Simulation summary

According to r²SCAN+rVV10, rhombohedral TlCeBr₆ (space group No. 148) has a formation energy from the elements of -1.29 eV/atom.
According to r²SCAN+rVV10, CaYbAt4 (space group P2/m) has a formation energy from the elements of -1.53 eV/atom.